Crystal & Space group & Case & Theory & Result \\
\hline
ordered Ge0.5Si0.5N & R3m, No. 160 & under biaxial strain of -2% in the (0001) plane & LDA & elastic strain energy 15.18 meV per atom; mean in-plane stress σ∥ (positive = tensile) -9.838 GPa \\
rhombohedral LaGaO3 & - & under biaxial strain of +0.75% in the (0001) plane & PET-OMAD-S (machine-learned potential) & elastic strain energy 1.466 meV per atom; mean in-plane stress σ∥ (positive = tensile) 2.452 GPa \\
BaSrHf2O6 & P4/mmm, No. 123 & under biaxial strain of -1.6% in the (110) plane & PET-OMat-S+D3(BJ) (machine-learned potential) & elastic strain energy 6.826 meV per atom; mean in-plane stress σ∥ (positive = tensile) -6.074 GPa \\
MgZnSiO4 & I212121, No. 24 & [010] axis strained uniaxially by +0.5% & rigid-ion Morse (force field) & elastic strain energy 0.050 meV per atom; uniaxial tensile stress (negative in compression) 0.240 GPa \\
Ga6NP5 & C222, No. 21 & under biaxial strain of -1.2% in the (001) plane & GFN1-xTB (tight binding) & elastic strain energy 2.113 meV per atom; mean in-plane stress σ∥ (positive = tensile) -1.379 GPa \\
ordered In0.25Ga0.75S & P3m1, No. 156 & uniaxial ε_[1-100] = +3%, ε⊥ = 0 & PBE+D3(BJ) & elastic strain energy 5.706 meV per atom; uniaxial tensile stress (negative in compression) 2.786 GPa \\
MgZn2O3 & Cmc21 & +3% biaxial strain in the (001) plane & PBEsol & elastic strain energy 12.23 meV per atom; mean in-plane stress σ∥ (positive = tensile) 5.276 GPa \\
HfSiSe & P4/nmm, No. 129 & under biaxial strain of +2% in the (001) plane & PET-OMat-S (machine-learned potential) & elastic strain energy 6.298 meV per atom; mean in-plane stress σ∥ (positive = tensile) 3.141 GPa \\
PtNi2 & Immm, No. 71 & uniaxial ε_[100] = -3%, ε⊥ = 0 & MEAM (force field) & elastic strain energy 14.10 meV per atom; uniaxial tensile stress (negative in compression) -12.98 GPa \\
PdNi3 & Cmmm, No. 65 & under biaxial strain of -2.4% in the (100) plane & MACE-MPA-0 (machine-learned potential) & elastic strain energy 16.18 meV per atom; mean in-plane stress σ∥ (positive = tensile) -8.990 GPa \\
Mg6LuSc & P-6m2 & +3.6% shear strain between [11-20] and [0001] & PET-OMAD-S (machine-learned potential) & elastic strain energy 1.958 meV per atom; shearing stress (τ) 0.767 GPa \\
SiC & P63mc, No. 186 & under biaxial strain of -1% in the (0001) plane & PBEsol & elastic strain energy 3.992 meV per atom; mean in-plane stress σ∥ (positive = tensile) -6.219 GPa \\
BaSrTi2O6 & Fm-3m & +1.5% biaxial strain in the (001) plane & r2SCAN & elastic strain energy 5.744 meV per atom; mean in-plane stress σ∥ (positive = tensile) 5.111 GPa \\
Fe2CoPd2Ni3 & C2/m, No. 12 & under biaxial strain of +0.8% in the (010) plane & EAM (force field) & elastic strain energy 1.215 meV per atom; mean in-plane stress σ∥ (positive = tensile) 1.953 GPa \\
SiO2 & Pna21 & -1.5% biaxial strain in the (001) plane & vdW-DF2 & elastic strain energy 1.538 meV per atom; mean in-plane stress σ∥ (positive = tensile) -1.103 GPa \\
RbCuScN2 & P-4m2, No. 115 & [100] axis strained uniaxially by +2% & SevenNet-l3i5 (machine-learned potential) & elastic strain energy 1.750 meV per atom; uniaxial tensile stress (negative in compression) 1.470 GPa \\